According to r2SCAN+rVV10, Ga3InSb4 (space group Pmn2_1, No. 31) has a ρ of 5.64 g/cm³, an energy relative to competing phases of 17 meV/atom and a cohesive energy (E_coh) of 3.05 eV atom⁻¹.
At the r2SCAN+U level, Ti2Zn2O5 (space group Cm, No. 8) (remark: the magnetic order is undecided) shows a net magnetization of 0.0 μ_B/atom.
According to r2SCAN+rVV10, ZrSc2O5 (space group P2_1/c, No. 14) (spin polarization neglected) has an average volume per atom of 12 Å³ per atom.
At the r2SCAN+U level, PtCuO2 (space group Cmme, No. 67) shows a ρ of 10.14 g/cm³.